the gas-phase abstraction TaCl5 + SiH3 → TaCl4 + SiH3Cl
functional: ωB97X-D3(BJ)
Hirshfeld atomic charge of tantalum in product 1: 0.54 e
distance between the newly bonded Si and Cl atoms in the second product: 2.05 Å
Mayer bond index for the Si-Cl bond formed in the second product: 1.13
Si Hirshfeld charge (product 2): 0.34 e

abstraction TaI₅(g) + SiH₃(g) → TaI₄(g) + SiH₃I(g)
functional: ωB97X-D3(BJ)
Hirshfeld atomic charge of tantalum in product 1: 0.28 e
distance between the newly bonded Si and I atoms in the second product: 2.42 Å
Mayer bond index for the Si-I bond formed in the second product: 1.14
Si Hirshfeld charge (product 2): 0.28 e